1. Nb$_{2}$SiN (space group P4/mmm): GGA-PBE volume per atom 14.0 A^3/atom
2. YCl$_{3}$ (yttrium trichloride), sheet, under an in-plane biaxial strain of +1.5%: GGA-PBE E$_{strain}$ 1.338 meV atom⁻¹, average in-plane stress (tensile positive) 0.373 N/m
3. Ga2B2N3P (space group Pmm2), at 6 GPa: DFT-LDA density of electronic states g(E) within roughly 0.2 eV on either side of the Fermi level 0.189 states/eV per atom
4. Zn$_{2}$Cd$_{3}$Mg$_{3}$S$_{8}$ (space group C2/m): r²SCAN hole effective mass m$_{h}$* harmonically averaged over directions 0.557 mₑ
5. In$_{3}$Ag$_{5}$Sb$_{4}$ (space group Pmm2), under biaxial strain of +0.8% in the (001) plane: GGA-PBEsol volume per atom 22.8 A^3/atom
6. PtFeSr (space group Imma), +1.2% uniaxial deformation along [100]: GGA-PBE density of electronic states g(E) within roughly 0.2 eV on either side of the Fermi level 0.724 states/eV per atom, spin polarisation in the vicinity of the Fermi level -58.48 %, max. atomic spin moment m$_{s}$ 2.828 μ_B
7. HfSi$_{5}$N$_{8}$ (space group Pm): PET-OMAD-S+D3(BJ) (machine-learned potential) formation energy -1.27 eV per atom
8. NbWS2Se2 (space group P-6m2), +2% biaxial strain in the (0001) plane, other dimensions held: PBE+D3(BJ) nearest-neighbor distance averaged over all atoms 2.515 Å, shortest center-to-vertex distance in the Nb coordination polyhedron 2.480 Å, distance from Nb to its farthest first-shell neighbor 2.480 Å
9. ordered NiGe$_{0.25}$Si$_{0.75}$ (space group Pm), under biaxial strain of -3% in the (001) plane: MACE-MPA-0 (machine-learned potential) volume per atom 12.1 A^3/atom
10. MoS$_{2}$ (molybdenum(IV) sulfide), sheet, under an in-plane biaxial strain of -2.4%: HSE06@PBE calculated direct band gap 2.528 eV
11. Co$_{3}$Pt$_{3}$Fe$_{2}$ (space group P4mm), under biaxial strain of +0.8% in the (001) plane: MACE-MPA-0 (machine-learned potential) E$_{strain}$ 1.279 meV atom⁻¹, average in-plane stress (tensile positive) 1.873 GPa
12. Ta$_{3}$W$_{2}$ (space group Fmmm): r²SCAN density 17.72 g/cm3, nearest-neighbor distance averaged over all atoms 2.751 Å, cell parameter a 3.226 Å, lattice constant b 4.632 Å, lattice parameter c 22.85 Å, average Ta-site bond length (8 nearest neighbors) 2.831 Å
13. BN (boron nitride) (space group P$\bar{6}$m2), under biaxial strain of +4.5% in the (0001) plane, other dimensions fixed: r²SCAN+rVV10 lowest Γ-point phonon frequency excluding acoustic modes (imaginary reported as negative) 63.83 cm^-1
14. HgHF (space group F$\bar{4}$3m): r²SCAN volume per atom 13.4 A^3/atom
15. ordered Si$_{2.5}$Ge$_{0.5}$N$_{4}$ (space group Cc), applied [001]–[010] shear of +6.75%: AM05 (remark: doubtful) hole effective mass m$_{h}$* harmonically averaged over directions 1.386 mₑ
16. zincblende Si$_{0.5}$Ge$_{0.5}$ (space group F$\bar{4}$3m): PET-MAD-S 1.6 (machine-learned potential) formation energy 0.01 eV per atom
17. SnPtSe (space group P2$_{1}$3): RPBE calculated band gap 0.38 eV
18. Cr$_{3}$CuLaO$_{8}$ (space group P3m1): r²SCAN max. atomic spin moment m$_{s}$ 2.480 μ_B
19. W2TeSe3, sheet: GGA-PBE (remark: without LO-TO splitting) top zone-centre optical mode 287 cm^-1
20. Ti$_{2}$HfO$_{6}$ (space group P$\bar{3}$m1): optB86b-vdW calculated direct band gap 1.674 eV
21. Pt$_{6}$FeMn (space group P4/mmm): GGA-PBEsol density of electronic states g(E) within roughly 0.2 eV on either side of the Fermi level 0.841 states/eV per atom, spin polarisation in the vicinity of the Fermi level 2.26 %, max. atomic spin moment m$_{s}$ 3.690 μ_B
22. Mo2Al2Cu (space group I4mm): SevenNet-0 (machine-learned potential) (remark: doubtful: it relaxed to a cell whose proportions differ from the given one's by over 8%) lowest Γ-point phonon frequency excluding acoustic modes (imaginary reported as negative) 71.18 cm^-1
23. ordered Cd$_{0.5}$Zn$_{0.5}$O (space group P3m1): AM05 (remark: doubtful: the gap is so narrow that the bands may be crossed or inverted) calculated direct band gap 0.080 eV
24. SnGeSi$_{10}$ (space group Cm), under biaxial strain of +2.4% in the (001) plane: GGA-PBEsol distance from Si to its farthest first-shell neighbor 2.573 Å, perpendicular strain ε$_{⊥}$ along the (001) normal -1.096 %